Simulation summary

Formula, Symmetry, Theory, Shear modulus (Hill average) [GPa], Young's modulus (Hill average) [GPa], Elastic constant C11 [GPa], Elastic constant C12 [GPa], Elastic constant C13 [GPa], Elastic constant C33 [GPa]
Ni4Bi3Sb, "P-6m2, no. 187", MACE-MPA-0 (machine-learned potential), 45.57, 117.3, 144.7, 70.53, 62.80, 143.8